Computed values

At the r2SCAN level, a Zn atom (bonded to 4 O; 3.14 Å from the defect) at an O vacancy holding one H (charge +1; as H on metal; the missing O was bonded to 2 In and 2 Zn; nearest metals In at 2.0 Å, Zn at 2.2 Å, Zn at 2.2 Å, In at 2.6 Å and Zn at 3.2 Å) in glassy InGaZnO4 (remark: not checked against measurements; a learned potential made the glass; without the cell's charged background, about 0.2 eV higher per unit of positive charge; with the core hole its sign may differ) shows a Zn 1s binding energy shift without final-state effects, relative to the Zn average in the defect-free film of 0.27 eV and a change in the atom's initial-state Zn 1s binding energy on introducing the defect of 0.11 eV.
At the r2SCAN level, a Zn atom (bonded to 5 O; 3.19 Å from the defect) at interstitial H (charge -1; as H on metal; nearest metals Ga at 1.6 Å, Zn at 1.9 Å, Ga at 2.5 Å, Zn at 3.2 Å and Zn at 3.5 Å) in amorphous indium gallium zinc oxide with an atomic ratio of In:Ga:Zn = 1:3:6 (remark: not checked against measurements; a learned potential made the glass; usually not the lowest form at this charge; without the cell's charged background, about 0.2 eV higher per unit of positive charge; with the core hole its sign may differ) shows a Zn 1s binding energy shift without final-state effects, relative to the Zn average in the defect-free film of 0.06 eV and a change in the atom's initial-state Zn 1s binding energy on introducing the defect of -0.04 eV.
At the r2SCAN level, a Zn atom (bonded to 4 O; 3.39 Å from the defect) at an O vacancy (charge +2; the missing O was bonded to 2 In and 1 Zn; nearest metals In at 2.3 Å, Zn at 2.3 Å, In at 2.7 Å, Zn at 2.8 Å and Zn at 2.9 Å) in amorphous indium-zinc oxide (1:3 In:Zn) (remark: not checked against measurements; a learned potential made the glass; without the cell's charged background, about 0.2 eV higher per unit of positive charge; with the core hole its sign may differ) shows a Zn 1s binding energy shift without final-state effects, relative to the Zn average in the defect-free film of 0.29 eV and a change in the atom's initial-state Zn 1s binding energy on introducing the defect of 0.10 eV.